First-principles data

Task: estimate the DFT-LDA result for the (110) surface of ScZrAl (I4mm) (11.1 Å film).
Answer: electronic density of states near the Fermi level (within about 0.2 eV) 1.107 states/eV per atom

Q: What does HSE03 give for a (010)-oriented orthorhombic CuPS surface (#62) (3.5 Å thick film) (remark: doubtful: this k-mesh is coarse for a metal)?
A: The CBM depth below vacuum is 3.90 eV.

Q: What does HSE06 hybrid DFT give for monoclinic TaW4Mo (#11) (remark: doubtful: it includes the strain energy of another functional's geometry)?
A: The formation energy per atom is -0.09 eV atom⁻¹.

Task: estimate the r2SCAN meta-GGA result for a (10-10)-oriented trigonal InGa3Al2N6 surface (#157) (9.6 Å thick film).
Answer: surface energy 2.15 J/m^2